Calculated properties

r2SCAN+U gives MoY3O6(21-34) surface [R-3, #148] a γ_surf of 1.41 J m⁻².

r2SCAN gives the (10-14) surface of Ca3N2 [R-3c] a γ_surf of 1.07 J m⁻².

r2SCAN gives the (11-1) surface of Cd2Ge2AsP3 [C2] a γ_surf of 0.68 J m⁻².

r2SCAN gives Ga2Co3Ge(1 3 1) surface [Cmmm, #65] a γ_surf of 1.34 J m⁻².

r2SCAN+U gives Ti2ZrO6(0 1 1) surface [P1, #1] a γ_surf of 1.23 J m⁻².

r2SCAN gives Zn16Cu7Zr6(1 1 1) surface [Fm-3m, #225] a γ_surf of 1.66 J m⁻².

r2SCAN gives zircon-type YPO4(3 1 0) surface a γ_surf of 0.94 J m⁻².

r2SCAN predicts that the (100) surface of CaIn3 [Pm-3m] has a γ_surf of 0.64 J m⁻².

r2SCAN predicts that the (211) surface of HfVTc [Imma] has a γ_surf of 2.85 J m⁻².

r2SCAN+rVV10 predicts that HI3(1 0 0) surface [P-1, #2] has a γ_surf of 0.17 J m⁻².

r2SCAN predicts that Al2Au7Ag(1 0 1) surface [I4/mmm, #139] has a γ_surf of 0.94 J m⁻².

r2SCAN predicts that Fe3Ge(1 1 0) surface [Pm-3m, #221] has a γ_surf of 2.06 J m⁻².

r2SCAN predicts that CaLi2SiO4(1 0 1) surface [I-42m, #121] has a γ_surf of 1.17 J m⁻².

r2SCAN+rVV10 predicts that cubic perovskite SnCsCl3(1 1 0) surface has a γ_surf of 0.12 J m⁻².

r2SCAN predicts that the (101) surface of Co2Mn3O8 [Pmn21] (remark: may be polar) has a γ_surf of 1.31 J m⁻².

r2SCAN gives eitelite Na2MgC2O6(01-18) surface a γ_surf of 0.43 J m⁻².